Calculated properties

Q: What does r2SCAN+rVV10 give for Cs2BaThS4 (No. 10)?
A: The electron density of states mass is 0.72 m_e, the effective density of conduction states at 300 K is 1.5e+19 per cm³, the distance to the next conduction band is 0.98 eV, the hole mass is 1.3 m_e, the hole density of states mass is 1.7 m_e and the effective density of valence states at 300 K is 5.7e+19 per cm³.

Task: estimate the r2SCAN+rVV10 result for NiGa2S4 (P-3m1).
Answer: energy above hull 0.0 meV/atom and density 3.99 g/cm³

Task: estimate the hybrid DFT (HSE06) result for Na2LaPaS4 (No. 10).
Answer: calculated band gap 0.00 eV

Q: What does r2SCAN+rVV10 give for KPrGeSe4 (No. 4)?
A: The electron density of states mass is 2.9 m_e, the effective density of conduction states at 300 K is 1.2e+20 per cm³, the distance to the next conduction band is 0.25 eV, the hole mass is 0.72 m_e, the hole density of states mass is 1.7 m_e and the effective density of valence states at 300 K is 5.5e+19 per cm³.

Task: estimate the DFT (r2SCAN) result for La2Sc2Si2O (No. 139).
Answer: electrons per atom (filled shells, Si 3p) 3.2, band centre from the Fermi level (filled shells, Si 3p) -2.08 eV, electrons per atom (filled shells, O 2p) 4.9 and band centre from the Fermi level (filled shells, O 2p) -6.19 eV

Q: What does DFT (r2SCAN) give for TiMnAl (No. 38)?
A: The log moment slope with log volume is 1.86 and the hydrostatic bulk modulus is 96.7 GPa.

Q: What does DFT (r2SCAN) give for scheelite-type CaMoO4 (No. 88)?
A: The electron mass (in the ab plane) is 2.5 m_e and the electron mass (along c) is 5.2 m_e.

Q: What does DFT (r2SCAN) give for Mg12RuIn6 (No. 148)?
A: The states at the Fermi level per eV per atom of its element (Ru 4d) is 0.93, the states at the Fermi level per eV per atom of its element (In 5s) is 0.087 and the states at the Fermi level per eV per atom of its element (In 5p) is 0.43.